Calculated properties

Formula & Space group & Case & Theory & Remark & Result \\
\hline
reaction Ru(Me-amd)2(CO)2(g) + 5 CH3CH(CH3)OH(g) → Ru(s) + 5 CH3C(CH3)O(g) + 2 CH2CO(g) + 2 N2(g) + 6 CH4(g) & - & Me-amd: N,N'-dimethylacetamidinate & r2SCAN+rVV10//rev-vdW-DF2 & this method missed its lab check, putting depositions too far uphill & electronic energy change of the reaction, ΔE 1.92 eV; reaction Gibbs energy at 200 °C with all gaseous species at partial pressures of 1 bar -5.62 eV; reaction Gibbs energy at 300 °C with all gaseous species at partial pressures of 1 bar -6.98 eV; reaction Gibbs energy at 400 °C with all gaseous species at partial pressures of 1 bar -8.32 eV \\
a-Al$_2$O$_3$ surface, F surface density 7.2 nm⁻² & - & ligand transfer F* + TiCl4 → Cl* + TiFCl3, which hands Cl to a top Al atom (originally bonded to 2 O and 2 F), surface unit cell of 1.11 nm² & rev-vdW-DF2//r2SCAN+rVV10 & r2SCAN+rVV10 missed its lab check on barriers; a higher saddle may lie on the way; a lower path may exist; much of the barrier may be the way back from a partly reacted state; one patch of a glass that a learned potential made; the surface is metastable, as it has a lower form & activation energy E$_a$, referenced to the adsorbed state 0.66 eV; energy of the transition state relative to the isolated reactants -0.04 eV; reverse activation energy from the adsorbed products 0.67 eV; overall activation energy with desorption included, taken as the largest climb from any state to a later one 0.75 eV \\
InGaZnO$_4$ (amorphous, 6.9 surface OH per nm²) & - & O atom (bonded to C; accepting an H bond from O) of intact adsorbed CO2, at a coverage of 0.86/nm² & r2SCAN ΔSCF on r2SCAN+rVV10 geometries & not checked against measurements; one small patch, and a learned potential made the glass; the surface is metastable, as it has a lower form; at best metastable, as a reacted form is lower; a bond of the surface opens & ΔE$_B$(O 1s) relative to C-bonded O in CO$_2$ gas -5.29 eV; O 1s binding-energy shift excluding final-state relaxation, relative to O bound to C in gaseous CO$_2$ -3.06 eV; screening contribution to the O 1s binding energy shift with respect to O bound to C in gaseous CO$_2$ -2.23 eV \\
quartz (O$_2$Si) & P3$_2$21 & Ga-H pair (Ga$_{Si}$–H$_{i}$), charge -1, spin 1/2, about C1 symmetry, nucleus: O with 2 Si at 1.61 to 1.62 Å, 3.27 Å from the atom with the most spin & hybrid DFT (HSE06) & this charge is never the stable one & ¹⁷O hyperfine coupling (A$_{xx}$ + A$_{yy}$ + A$_{zz}$)/3 -15.0 MHz; A$_{dip}$(¹⁷O) (A∥ = A$_{iso}$ + 2A_dip) -1.58 MHz; eQV_zz/h at the ¹⁷O nucleus -5.37 MHz; η 0.20; site spin magnetisation (Voronoi-cell integration) 0.024 electrons; net s-electron spin within the atom's projector augmented-wave sphere 0.002 electrons \\